Formula  Space group  Case  Functional  Computed band gap [eV]
monoclinic Ag3 Sb1 Te4  No. 12  -  DFT-PBEsol  0.00
scheelite-type strontium molybdate(VI)  -  -  HISS  5.95
tetragonal Si2 W3  No. 127  ε_biax = -2% in the (001) plane  DFT (r2SCAN)  0.00
trigonal Bi2 C1 N2 O2  No. 164  -  HSEsol  2.85